{"compound": "amorphous Ga-Zn oxide (Ga:Zn = 2:1)", "system": "Zn atom (with a share of the trapped electrons; neighbours O at 2.10, 2.12 and 2.14 Å; nearest metal Ga at 2.43 Å; 4.0 Å from the defect) at interstitial H (charge -1; as a hydroxyl; nearest metals Ga at 2.4 Å, Zn at 2.7 Å, Ga at 2.8 Å, Ga at 3.0 Å and Ga at 3.0 Å)", "method": "r2SCAN ΔSCF", "remark": "not checked against measurements; a learned potential made the glass; metals trap two of the electrons; without the cell's charged background, about 0.2 eV higher per unit of positive charge", "Zn 2p XPS binding energy shift vs. the mean over Zn atoms in the defect-free film [eV]": 0.15}
{"compound": "amorphous InZnO_x (In/Zn = 1/5)", "system": "Zn atom (neighbours O at 1.92, 1.95, 1.97 and 2.13 Å; nearest metal Zn at 2.94 Å; 2.45 Å from the defect) at interstitial H (charge +1; as a hydroxyl; nearest metals Zn at 2.4 Å, Zn at 2.4 Å, Zn at 2.5 Å, Zn at 2.8 Å and Zn at 2.8 Å)", "method": "LAK ΔSCF on r2SCAN geometries", "remark": "not checked against measurements; a learned potential made the glass; without the cell's charged background, about 0.2 eV higher per unit of positive charge", "Zn 2p XPS binding energy shift vs. the mean over Zn atoms in the defect-free film [eV]": -0.13}
{"compound": "amorphous GaZnO_x (Ga/Zn = 1/1)", "system": "metal with a share of the trapped electrons at an O vacancy holding one H (charge -1; with two electrons trapped on metals)", "method": "HSE06 ΔSCF on r2SCAN geometries", "remark": "not checked against measurements; a learned potential made the glass; without the cell's charged background, about 0.2 eV higher per unit of positive charge; some sites may ionize in a larger cell; some sites aren't minima in HSE06; some sites include a lasting rearrangement of the glass", "avg. ΔBE(Zn 2p) (23 Zn sites, vs. mean Zn BE of the defect-free film) [eV]": -0.16, "lowest Zn 2p chemical shift from the mean zinc binding energy in the defect-free film (23 sites where the atom is zinc) [eV]": -0.81, "XPS binding-energy shift of Zn 2p from the zinc average in the defect-free film (highest value among 23 sites where the probed atom is Zn) [eV]": 0.59, "mean shift in Zn 2p core-electron binding energy (ΔCEBE) across the 4 sites whose first coordination shell is 2 O, measured from the Zn average in the defect-free film [eV]": 0.26, "mean shift in Zn 2p core-electron binding energy (ΔCEBE) across the 18 sites whose first coordination shell is 3 O, measured from the Zn average in the defect-free film [eV]": -0.26}
{"compound": "amorphous In-Ga-Zn-O (In:Ga:Zn = 1:1:4)", "system": "Zn atom (neighbours O at 1.92, 1.93, 1.99 and 2.11 Å; nearest metal Zn at 2.91 Å; 2.34 Å from the defect) at interstitial H (charge +1; as a hydroxyl; nearest metals Zn at 2.3 Å, Ga at 2.6 Å, Ga at 2.7 Å, In at 2.9 Å and Zn at 2.9 Å)", "method": "r2SCAN ΔSCF", "remark": "not checked against measurements; a learned potential made the glass; without the cell's charged background, about 0.2 eV higher per unit of positive charge", "Zn 2p XPS binding energy shift vs. the mean over Zn atoms in the defect-free film [eV]": -0.02}
{"compound": "amorphous In-Zn oxide (In:Zn = 1:2)", "system": "metal with a share of the trapped electrons at an O vacancy (charge 0)", "method": "LAK ΔSCF on r2SCAN geometries", "remark": "not checked against measurements; a learned potential made the glass; some sites may ionize in a larger cell; some sites aren't minima in HSE06; some sites include a lasting rearrangement of the glass", "mean shift in Zn 2p core-electron binding energy (ΔCEBE) across the 19 sites whose first coordination shell is 3 O, measured from the Zn average in the defect-free film [eV]": 0.00}
{"compound": "amorphous In-Ga-Zn oxide (In:Ga:Zn = 2:1:2)", "system": "Zn atom (neighbours O at 1.87, 1.94 and 2.01 Å; H at 1.62 Å; nearest metal Zn at 2.70 Å; 1.62 Å from the defect) at an O vacancy holding two H (charge 0; as two H on metals; the missing O was bonded to 2 In and 1 Zn; nearest metals Zn at 2.0 Å, In at 2.1 Å, Zn at 2.9 Å, In at 3.1 Å and Zn at 3.4 Å)", "method": "LAK ΔSCF on r2SCAN geometries", "remark": "not checked against measurements; a learned potential made the glass; includes a lasting rearrangement of the glass", "Zn 2p XPS binding energy shift vs. the mean over Zn atoms in the defect-free film [eV]": -0.22}
{"compound": "amorphous GaZnO_x (Ga/Zn = 1/5)", "system": "metal with a share of the trapped electrons at an O vacancy (charge 0)", "method": "LAK ΔSCF on r2SCAN geometries", "remark": "not checked against measurements; a learned potential made the glass; some sites include a lasting rearrangement of the glass", "avg. ΔBE(Zn 2p) (34 Zn sites, vs. mean Zn BE of the defect-free film) [eV]": 0.08, "lowest Zn 2p chemical shift from the mean zinc binding energy in the defect-free film (34 sites where the atom is zinc) [eV]": -0.67, "XPS binding-energy shift of Zn 2p from the zinc average in the defect-free film (highest value among 34 sites where the probed atom is Zn) [eV]": 0.77, "Zn 2p XPS BE shift variability between sites where the probed atom is Zn (1 SD, n = 34) [eV]": 0.40, "mean shift in Zn 2p core-electron binding energy (ΔCEBE) across the 6 sites whose first coordination shell is 2 O, measured from the Zn average in the defect-free film [eV]": 0.53, "mean shift in Zn 2p core-electron binding energy (ΔCEBE) across the 28 sites whose first coordination shell is 3 O, measured from the Zn average in the defect-free film [eV]": -0.02}
{"compound": "amorphous InZnO_x (In/Zn = 5/1)", "system": "Zn atom (neighbours O at 1.95, 2.00 and 2.07 Å; H at 1.65 Å; nearest metal In at 3.10 Å; 1.65 Å from the defect) at an O vacancy holding two H (charge 0; as two H on metals; the missing O was bonded to 2 In and 1 Zn; nearest metals Zn at 2.0 Å, In at 2.2 Å, In at 2.5 Å, Zn at 2.7 Å and In at 3.5 Å)", "method": "LAK ΔSCF on r2SCAN geometries", "remark": "not checked against measurements; a learned potential made the glass; includes a lasting rearrangement of the glass", "Zn 2p XPS binding energy shift vs. the mean over Zn atoms in the defect-free film [eV]": 0.25}
{"compound": "amorphous In-Zn oxide (In:Zn = 2:1)", "system": "Zn atom (neighbours O at 1.95, 2.04, 2.05, 2.11 and 2.45 Å; H at 1.97 Å; nearest metal Zn at 2.72 Å; 1.97 Å from the defect) at interstitial H (charge -1; as H on metal; nearest metals Zn at 2.0 Å, In at 2.0 Å, Zn at 2.0 Å, Zn at 2.3 Å and Zn at 3.1 Å)", "method": "LAK ΔSCF on r2SCAN geometries", "remark": "not checked against measurements; a learned potential made the glass; it may ionize in a larger cell; usually not the lowest form at this charge; without the cell's charged background, about 0.2 eV higher per unit of positive charge", "Zn 2p XPS binding energy shift vs. the mean over Zn atoms in the defect-free film [eV]": -0.24}
{"compound": "amorphous In-Zn oxide (In:Zn = 1:1)", "system": "metal atom (of those within 4 Å) whose 1s level changes most at an O vacancy (charge +2)", "method": "LAK ΔSCF on r2SCAN geometries", "remark": "not checked against measurements; a learned potential made the glass; without the cell's charged background, about 0.2 eV higher per unit of positive charge; some sites include a lasting rearrangement of the glass", "avg. ΔBE(Zn 2p) (17 Zn sites, vs. mean Zn BE of the defect-free film) [eV]": 0.59, "lowest Zn 2p chemical shift from the mean zinc binding energy in the defect-free film (17 sites where the atom is zinc) [eV]": -0.06, "XPS binding-energy shift of Zn 2p from the zinc average in the defect-free film (highest value among 17 sites where the probed atom is Zn) [eV]": 1.15, "mean shift in Zn 2p core-electron binding energy (ΔCEBE) across the 7 sites whose first coordination shell is 3 O, measured from the Zn average in the defect-free film [eV]": 0.80, "mean shift in Zn 2p core-electron binding energy (ΔCEBE) across the 10 sites whose first coordination shell is 4 O, measured from the Zn average in the defect-free film [eV]": 0.44}
{"compound": "amorphous In-Ga-Zn-O (In:Ga:Zn = 2:1:1)", "system": "Zn atom (neighbours O at 1.96, 2.02, 2.03 and 2.29 Å; H at 1.84 Å; nearest metal Ga at 2.88 Å; 1.77 Å from the defect) at an O vacancy holding one H (charge +1; as H on metal; the missing O was bonded to 1 In, 2 Ga and 1 Zn; nearest metals Ga at 1.8 Å, Zn at 1.8 Å, In at 2.2 Å, Ga at 2.9 Å and In at 3.7 Å)", "method": "r2SCAN ΔSCF", "remark": "not checked against measurements; a learned potential made the glass; without the cell's charged background, about 0.2 eV higher per unit of positive charge", "Zn 2p XPS binding energy shift vs. the mean over Zn atoms in the defect-free film [eV]": 0.41}